NaH$_2$I (P2$_1$/m) by PBEsol+D3 -> electron effective mass 0.54 electron masses
Na$_4$H$_2$O$_2$BrCl (Pm) by PBEsol+D3 -> electron effective mass 0.37 electron masses
ZnY2O4 (Cmcm) by PBEsol -> electron effective mass 0.38 electron masses
HfSr$_2$S$_4$ (Pbam) by r²SCAN -> electron effective mass 0.59 electron masses
Pt$_3$Ti$_2$ZrSi$_3$ (P3m1) by SCAN+rVV10 -> electron effective mass 0.50 electron masses
Sr4Se3Te (I4/mmm) by r²SCAN (remark: doubtful) -> electron effective mass 0.38 electron masses
InY2AlN4 (I-4) by PBEsol -> electron effective mass 0.36 electron masses
Zn$_2$HgTe$_3$ (Imm2) by MGGAC -> electron effective mass 0.13 electron masses
LiAgS (Cmme) by r²SCAN-L -> electron effective mass 0.55 electron masses
HfGeO4 (I41/amd) by LDA -> electron effective mass 0.47 electron masses
AuScS$_2$ (R3m) by r²SCAN -> electron effective mass 0.44 electron masses
KN$_3$ (R$\bar{3}$m) by MS1 -> electron effective mass 1.03 electron masses